Calculated properties

A Ge–N defect pair (GeSi–NO) in alpha-quartz SiO₂ (space group No. 154) (charge state +1, C1 symmetry) was studied in RPBE at r2SCAN's lattice, where its N–Si bond length at the defect equals 1.780 Å.

the gas-phase electron-impact dissociative ionization e + W(O)H → WH⁺ + O + 2e was studied in CCSD(T)//ωB97X-D3(BJ) (remark: not checked against measurements; a large triples correction), where its minimum energy thermochemically required for the reaction at 0 K equals 15.16 eV.

Within transition-state theory on HSE06-D3(BJ)//r2SCAN+rVV10, the reaction O-H* + Hf(NMe2)4 → O-Hf(NMe2)3* + HNMe2 (Hf(NMe2)4 = tetrakis(dimethylamido)hafnium) at a full inhibitor layer of butylphosphonic acid (bound by BuPO3H2 + OH* → PC4H10O3* + H2O; 4.7 per nm²), less one molecule per cell, on OH-terminated amorphous Ta₂O₅ (4.7 OH nm⁻²) (1.27 nm² supercell, gas pressure 10 Pa) (remark: not checked against measurements; a lower path may exist; from a constrained structure, not a true saddle; one patch of a glass that a learned potential made; the reference layer relaxed to a lower form; the slab has a lower form; with estimated vibrations) is found to have a log10 of the rate constant from the adsorbed state in s⁻¹ at 250 °C of -36.7.

Within r2SCAN on r2SCAN+rVV10 geometries, a Pd atom (bonded to 4 O) of gaseous bis(hexafluoroacetylacetonato)palladium (Pd(hfac)2) (isolated molecule) is found to have a net Bader charge of the palladium atom in the ground state of 0.98 e and a q_Bader(Pd) with the core hole (hole charge included) of 1.12 e.

Within r2SCAN on r2SCAN+rVV10 geometries, a free-standing (111) film of 5 cation layers cut from polar orthorhombic (Pca21) Hf0.5Zr0.5O2 (polar axis c, Hf and Zr in alternate planes, at +1.5% biaxial strain, with 1 × (OH⁻ added on the positive face and H⁺ added on the negative face) per 47 Å² cell) (remark: not checked against measurements) is found to have a surface formation energy (mean of both faces, relative to the equally strained crystal and free H2O at 0 K) of 1.10 J/m^2, an energy relative to the bulk monoclinic (P21/c) phase without strain and free H2O at 0 K of 386.8 meV per cation, an energy of the bulk counterpart under the same strain above the strain-free bulk P21/c phase of 65.7 meV per cation and an E_ads per charge pair put on the faces of the bare film by taking up H₂O (negative if favourable) of -2.026 eV.

the reaction Ru(Cp)* + O* → Ru* + cyclo[CH(O)CHCHCHCH]* on Ru(10-15) was studied in harmonic transition-state theory on RPBE//rev-vdW-DF2 (remark: the saddle is only one stage's, and another may be higher; the barrier may be far too high, as the path may not begin at the reactant's lowest pose; DFT didn't follow the whole path), where its log10 k_fwd (s⁻¹ per site, unit coverages) at 200 °C equals -12.9, its log10 k_fwd (s⁻¹ per site, unit coverages) at 300 °C equals -8.4, its log10 k_fwd (s⁻¹ per site, unit coverages) at 400 °C equals -5.2 and its log10 of the reverse rate coefficient in s⁻¹ per surface site at 300 °C, for unit coverages of the reacting species equals 8.0.

surface decomposition of AlH(CH₃)I* to Al(CH₃)I* + H* on the Al termination of θ-CuAl₂(001) was studied in optB88-vdW//rev-vdW-DF2 (remark: the same calculation in rev-vdW-DF2 missed its lab check), where its E_TS − E_IS, with the adsorbed reactant as initial state equals 0.45 eV and its transition-state energy relative to the gas-phase reactant equals -1.46 eV.

Within PBE0-D3(BJ)//ωB97X-D3(BJ), the gas-phase dissociative electron attachment e⁻ + SiH3(Me-amd) → SiH3⁻ + Me-amd (Me-amd: N,N'-dimethylacetamidinato) (remark: not checked against measurements) is found to have a minimum energy thermochemically required for the reaction at 0 K of 2.40 eV.